Crystal & System & Method & Remark & Reaction energy of filling the O vacancy (negative if favourable) (from ½N2, charge 0 when empty and -1 when filled, Fermi level at the conduction band minimum) [eV] & Reaction energy of filling the O vacancy (negative if favourable) (from ½N2, charge +2 when empty and -1 when filled, Fermi level at the conduction band minimum) [eV] \\
\hline
N_O in a-InGaZnO$_4$ & at an O site originally bonded to Ga at 1.92 Å, Zn at 2.00 Å, Ga at 2.11 Å, In at 2.25 Å & HISS & a learned potential made the glass; not checked against measurements, and a related check on crystals missed; one site in one model & -1.20 & -1.48 \\